Compound	Symmetry	Functional	Magnetic moment per atom [μB/atom]
FeSb	P63/mmc	PBEsol	0.00
Ba2CaI6	Fm-3m	r²SCAN+rVV10	0.00
CsFeSi2O6	Fdd2	PBE	0.00
potassium copper tantalum selenide (K2CuTaSe4)	Fddd	r²SCAN+rVV10	0.00